DFT results

Formula	Symmetry	Functional	Theoretical bandgap energy [eV]
Ag5CoF8	#82	HSE06	1.44